titanium tin platinum selenide TiSn₂PtSe₈ (P3m1), In_Sn (site 1 of 2), 1 in 6 by HSE06 hybrid DFT (remark: doubtful: it includes the strain energy of another functional's geometry) => substitution energy 0.54 eV
IrNi6Cu (Fmmm) by r2SCAN meta-GGA => net spin moment 0.63 μB per atom
niobium gold aluminum carbide Nb₄AuAlC₂ (P6̄m2) by DFT (PBEsol) => elastic constant C33 317.6 GPa, elastic constant C44 113.8 GPa, VRH Poisson's ratio 0.274, longitudinal sound speed in the polycrystalline material 6.213 km/s, transverse acoustic velocity vT in polycrystalline form 3.465 km/s, Debye temperature (elastic) 471.0 K
Cd₇HgSe₇Te (Cm) by HISS => calculated widest DOS gap near the Fermi level EF 1.335 eV, calculated energy gap between occupied and unoccupied states 1.335 eV
titanium tungsten silicide Ti₃WSi₄ (Pmmm) by MACE-MPA-0 (machine-learned potential) => cell volume per atom 14.6 A^3/atom
Sn₃Ge₂Si (Pmm2), P_Si (site 1 of 2), 1 in 4 by SCAN+rVV10 => average DOS within approximately ±0.4 eV of the Fermi level 0.131 states/eV per atom
SrPtTeO₆(112̄0) (P312), 10.5 Å film by HISS => calculated lowest direct band-gap energy E_dir 3.085 eV
hafnium cobalt silicide Hf₂CoSi₂ (C2/m), (010)-oriented surface, 3.8 Å film by HSE06 hybrid DFT (remark: doubtful: it includes the strain energy of another functional's geometry) => γ_surf 2.57 J/m²
nickel copper antimonide Ni₂CuSb, (110)-cut slab, about 10 Å thick by DFT-LDA => E_vac − EF 4.71 eV
Sc4RuInGa2 (R-3m) by r2SCAN meta-GGA => average DOS within approximately ±0.4 eV of the Fermi level 0.405 states/eV per atom
Sn2Te2Se, S substituting for Se in a sheet, 1 in 7 by DFT (PBEsol) => substitution energy 0.03 eV
calcium copper oxide CaCu₂O₃ (Pmmn), Ge_O (3-fold site), 1 in 24 by r2SCAN meta-GGA => average DOS within approximately ±0.4 eV of the Fermi level 0.261 states/eV per atom